PBEsol+SOC gives FeWP2 (#194) a DOS near EF (about ±0.4 eV) of 0.700 states/eV per atom.
MS-PBEl gives GdScCu4 (#51) (1 + 1 superlattice) a DOS near EF (about ±0.4 eV) of 0.640 states/eV per atom, a near-EF spin polarization of 2.23 % and a maximum site-projected spin moment of 6.946 μB.
hybrid DFT (HSE06) gives Ti2AgAu (P2/m) (2 + 2 superlattice) a DOS near EF (about ±0.4 eV) of 0.540 states/eV per atom, a near-EF spin polarization of -3.10 % and a maximum site-projected spin moment of 1.233 μB.
DFT (r2SCAN) predicts that VMoB3 (#38) (1 + 1 superlattice) has a DOS near EF (about ±0.4 eV) of 0.371 states/eV per atom.
DFT (r2SCAN) predicts that Ir4In3Pb3 (#10) (1 + 1 superlattice) has a DOS near EF (about ±0.4 eV) of 0.418 states/eV per atom.
DFT (r2SCAN) predicts that SrCaAg (#63) has a DOS near EF (about ±0.4 eV) of 0.849 states/eV per atom.
hybrid DFT (HSE06) gives Ti3Pb (#223) (remark: doubtful: the cells may be in different spin or electronic states, so their differences needn't come from the stated change) a DOS near EF (about ±0.4 eV) of 0.404 states/eV per atom.
DFT (PBEsol) predicts that SmInSe2 (R-3m) has a DOS near EF (about ±0.4 eV) of 2.195 states/eV per atom, a near-EF spin polarization of 80.67 % and a maximum site-projected spin moment of 5.320 μB.
HISS predicts that Nb3TaTiMo2 (#166) (2 + 2 superlattice) has a DOS near EF (about ±0.4 eV) of 0.751 states/eV per atom.
DFT (PBEsol) gives InSn (P4/mmm) (3 + 3 superlattice) a DOS near EF (about ±0.4 eV) of 0.481 states/eV per atom.
r2SCAN+D4 predicts that ordered AlP0.5Sb0.5 (#166) has a DOS near EF (about ±0.4 eV) of 0.327 states/eV per atom.
DFT (PBEsol) predicts that In8BiSb (#164) (1 + 1 superlattice) (remark: doubtful: differences from other cells or methods may come from unequal k-meshes, smearings or other settings) has a DOS near EF (about ±0.4 eV) of 0.477 states/eV per atom.
DFT (PBEsol) predicts that HfTiAs (I4/mmm) (1 + 1 superlattice) has a DOS near EF (about ±0.4 eV) of 0.766 states/eV per atom.
r2SCAN+D3(BJ) predicts that WIr2 (#12) has a DOS near EF (about ±0.4 eV) of 0.775 states/eV per atom.
OFR2 gives Ti2CuAl3 (#187) a DOS near EF (about ±0.4 eV) of 0.465 states/eV per atom.
DFT (r2SCAN) predicts that indium bismuthide (#11) (2 + 2 superlattice) (remark: doubtful) has a DOS near EF (about ±0.4 eV) of 0.308 states/eV per atom.
WC gives Fe2CoGe (F-43m) a DOS near EF (about ±0.4 eV) of 0.638 states/eV per atom, a near-EF spin polarization of 1.47 % and a maximum site-projected spin moment of 2.609 μB.
hybrid DFT (HSE06) gives Ta4W2TiAl (#123) (1 + 1 superlattice) a DOS near EF (about ±0.4 eV) of 0.652 states/eV per atom, a modulus of rigidity (Hill average) of 80.80 GPa, a Hill Young's modulus EH of 213.5 GPa, an elastic constant C11 of 321.3 GPa, an elastic constant C12 of 152.5 GPa and an elastic constant C13 of 143.0 GPa.
hybrid DFT (HSE06) gives Fe3CuSb4Te4 (Pm) (remark: not the ground state) a DOS near EF (about ±0.4 eV) of 0.071 states/eV per atom, a near-EF spin polarization of -30.33 % and a maximum site-projected spin moment of 2.952 μB.
DFT (PBEsol) gives TaFe2Ni2Zn (#44) (1 + 1 superlattice) a DOS near EF (about ±0.4 eV) of 1.022 states/eV per atom, a near-EF spin polarization of -25.94 %, a maximum site-projected spin moment of 1.423 μB, a magnetocrystalline anisotropy energy (MAE, easy axis positive) of 0.128 meV per atom, a MAE density (easy axis if positive) of 1.706 MJ/m³ and an orbital contribution to the magnetic moment of the most magnetic element of 0.055 μB.
DFT (LDA) gives Fe2Pd4CuAg (#123) (1 + 1 superlattice) a DOS near EF (about ±0.4 eV) of 0.757 states/eV per atom, a near-EF spin polarization of -42.09 % and a maximum site-projected spin moment of 2.892 μB.
DFT (LDA) gives Cr2Ir2CoNi (#6) (1 + 1 superlattice) a DOS near EF (about ±0.4 eV) of 0.989 states/eV per atom.
vdW-DF2 gives CdNiSn2N4 (#82) (1 + 1 superlattice) a DOS near EF (about ±0.4 eV) of 0.324 states/eV per atom, a near-EF spin polarization of -88.70 % and a maximum site-projected spin moment of 1.389 μB.
hybrid DFT (HSE06) gives YSiGe (P6/mmm) (2 + 2 superlattice) a DOS near EF (about ±0.4 eV) of 0.442 states/eV per atom.
DFT (r2SCAN) predicts that PtAg3 (#221) has a DOS near EF (about ±0.4 eV) of 0.273 states/eV per atom.
DFT (LDA) predicts that niobium monosulfide (#187) has a DOS near EF (about ±0.4 eV) of 0.560 states/eV per atom.
DFT (LDA) predicts that Ni2CuSn (#38) has a DOS near EF (about ±0.4 eV) of 0.575 states/eV per atom.
DFT (LDA) gives Th2CuAgAs2O2 (P-4m2) a DOS near EF (about ±0.4 eV) of 0.052 states/eV per atom.
DFT (LDA) gives In2SbAs (P4/nmm) (2 + 2 superlattice) a DOS near EF (about ±0.4 eV) of 0.545 states/eV per atom.
BEEF-vdW gives ordered InTe0.5Se0.5 (#160) a DOS near EF (about ±0.4 eV) of 0.251 states/eV per atom.
DFT (LDA) predicts that Mo4IrRhCo2 (#123) (1 + 1 superlattice) has a DOS near EF (about ±0.4 eV) of 0.730 states/eV per atom.
DFT (r2SCAN) gives YTaN2 (#194) a DOS near EF (about ±0.4 eV) of 0.037 states/eV per atom.